{"compound": "hydroxylated (-111) surface of monoclinic HfO2 with 2.3 terminal and 2.3 bridging OH groups per nm²", "system": "C atom (in C12H14Hf; bonded to 3 H and C; 2.4 Å above the adsorbate-free surface's top heavy atom) of the adsorbed product of the step O-H* + O-Hf(MeCp)2(OMe)* → (O)2Hf(MeCp)2* + MeOH (earlier: Hf(MeCp)2Me(OMe) binds at O-H and loses Me as CH4), adsorbate coverage of 0.76 per nm²", "method": "r²SCAN ΔSCF on r²SCAN+rVV10 geometries", "remark": "not checked against measurements; the product may have lower forms", "core-level C 1s binding-energy shift (relative to C bonded to 3 H and C in gaseous Hf(MeCp)2Me(OMe)) [eV]": -0.33}
{"compound": "bare TiN (100) substrate", "system": "C atom (in C4H12HfN2; bonded to 3 H and N; C-N 1.46 Å; one of 3 alike) of the adsorbed product of the step Hf(NMe2)3* → Hf(NMe2)2* + NMe2* (earlier: Hf(NMe2)4 dissociates at its bond to NMe2), adsorbate coverage of 0.86 per nm²", "method": "r²SCAN ΔSCF on r²SCAN+rVV10 geometries", "remark": "not checked against measurements; the program warned about the relaxation's electronic state; the product may have lower forms", "core-level C 1s binding-energy shift (relative to C bonded to 3 H and N in gaseous Hf(NMe2)4, a mean over 8 such atoms, after adding the adsorbate-free surface's work function) [eV]": -1.78, "initial-state part of the C 1s shift (relative to C bonded to 3 H and N in gaseous Hf(NMe2)4, a mean over 8 such atoms, after adding the adsorbate-free surface's work function) [eV]": 0.22, "final-state (screening) part of the C 1s shift (relative to C bonded to 3 H and N in gaseous Hf(NMe2)4, a mean over 8 such atoms, after adding the adsorbate-free surface's work function) [eV]": -2.00}
{"compound": "β-Si3N4(0001) (6.0 NH2/nm², 6.0 NH/nm²)", "system": "C atom (in a molecule with no bond to the surface; bonded to 3 H and N; one of 4 alike) of intact adsorbed Hf(NEtMe)4, adsorbate coverage of 0.67 per nm²", "method": "r²SCAN ΔSCF on r²SCAN+rVV10 geometries", "remark": "not checked against measurements", "core-level C 1s binding-energy shift (relative to C bonded to 3 H and N in gaseous Hf(NEtMe)4, a mean over 4 such atoms) [eV]": -1.17, "initial-state part of the C 1s shift (relative to C bonded to 3 H and N in gaseous Hf(NEtMe)4, a mean over 4 such atoms) [eV]": -0.26, "final-state (screening) part of the C 1s shift (relative to C bonded to 3 H and N in gaseous Hf(NEtMe)4, a mean over 4 such atoms) [eV]": -0.91}
{"compound": "clean anatase-TiO2(101) slab", "system": "C atom (bonded to H and 2 C; one of 6 alike) of intact adsorbed MgCp2, adsorbate coverage of 0.86 per nm²", "method": "r²SCAN ΔSCF on r²SCAN+rVV10 geometries", "remark": "not checked against measurements; partly dissociated, with a bond stretched by over 18%", "core-level C 1s binding-energy shift (relative to C bonded to H, 2 C and Mg in gaseous MgCp2) [eV]": -1.18, "initial-state part of the C 1s shift (relative to C bonded to H, 2 C and Mg in gaseous MgCp2) [eV]": 0.23, "final-state (screening) part of the C 1s shift (relative to C bonded to H, 2 C and Mg in gaseous MgCp2) [eV]": -1.41}
{"compound": "bixbyite-phase In2O3(111) after hydroxylation, with 3.4 OH/nm² in bridging positions", "system": "C atom (in C2H3O2; bonded to 3 H and C) of the adsorbed product of the step OH* + AcOH → OAc* + H2O, adsorbate coverage of 0.56 per nm²", "method": "r²SCAN ΔSCF on r²SCAN+rVV10 geometries", "remark": "not checked against measurements; the product may have lower forms", "core-level C 1s binding-energy shift (relative to C bonded to 3 H and C in gaseous AcOH) [eV]": -1.72, "initial-state part of the C 1s shift (relative to C bonded to 3 H and C in gaseous AcOH) [eV]": -0.58, "final-state (screening) part of the C 1s shift (relative to C bonded to 3 H and C in gaseous AcOH) [eV]": -1.14}
{"compound": "hexagonal La2O3(0001) hydroxylated to 10.0 OH groups/nm²", "system": "C atom (in C8H20N2OTa; bonded to 2 H, N and C; one of 2 alike) of the adsorbed product of the step O-Ta(NtBu)(NEt2)2* + H2O → O-Ta(NtBu)(NEt2)(OH)* + HNEt2 (earlier: Ta(NtBu)(NEt2)3 binds at O-H and loses NEt2 as HNEt2), adsorbate coverage of 0.83 per nm²", "method": "PBEsol ΔSCF on r²SCAN+rVV10 geometries", "remark": "not checked against measurements; one of several forms of this termination; the surface is metastable, as it has a lower form; the product may have lower forms; a little less sure, as it converged slowly", "core-level C 1s binding-energy shift (relative to C bonded to 2 H, N and C in gaseous Ta(NtBu)(NEt2)3, a mean over 6 such atoms) [eV]": -1.45}
{"compound": "clean Ge(100)-p(2×2) surface with asymmetric dimers", "system": "C atom (in C4H10Ga; bonded to 2 H, C and Ga; one of 2 alike) of reacted GaEt3 (split into C4H10Ga (on Ge) and C2H5 (on Ge)), adsorbate coverage of 0.78 per nm²", "method": "r²SCAN ΔSCF on r²SCAN+rVV10 geometries", "remark": "not checked against measurements; other products may be lower", "core-level C 1s binding-energy shift (relative to C bonded to 2 H, C and Ga in gaseous GaEt3) [eV]": -1.36, "initial-state part of the C 1s shift (relative to C bonded to 2 H, C and Ga in gaseous GaEt3) [eV]": 0.59, "final-state (screening) part of the C 1s shift (relative to C bonded to 2 H, C and Ga in gaseous GaEt3) [eV]": -1.95}
{"compound": "OH-terminated α-cristobalite SiO2(101) bearing 4.9 single Si–OH groups per square nanometer", "system": "C atom (in C16H36MgN4; bonded to 3 H and C; C-C 1.50 Å; one of 2 alike) of reacted bis(N,N'-diisopropylacetamidinato)magnesium (turned into C16H36MgN4 (with H2 from the slab, on O)), adsorbate coverage of 0.61 per nm²", "method": "HSE06 ΔSCF on r²SCAN+rVV10 geometries", "remark": "not checked against measurements; other products may be lower", "core-level C 1s binding-energy shift (relative to C bonded to 3 H and C in gaseous Mg(iPr-amd)2, C-C 1.51 Å) [eV]": 1.14}